Computed values

monoclinic TlAlGeS$_{3}$ (P2$_{1}$/m), point defect Vac$_{Al}$ | r2SCAN with HSE06 band edges (remark: further charges may be stable) | charge-state transition level (0/−1) referenced to the VBM 0.01 eV | charge-state transition level (0/−1) under the CBM 1.10 eV | charge-state transition level (−1/−3) referenced to the VBM 0.14 eV | charge-state transition level (−1/−3) under the CBM 0.97 eV
trigonal ZnFeIrO$_{6}$ (P-31c) | r2SCAN meta-GGA | modulus of the Fe atomic spin moment with SO coupling 2.07 μ_B | modulus of the Ir atomic spin moment with SO coupling 0.71 μ_B | modulus of the O atomic spin moment with SO coupling 0.20 μ_B